Calculated properties

formula, symmetry, functional, remark, alloy formation enthalpy from the I4/m parent compounds Ga2SbSe4 and Ga2SbTe4 [meV/atom]
Ga2SbTeSe3, "Cm, monoclinic", GGA-PBEsol, doubtful: the cell and its end members may not have kept one structure, -4.554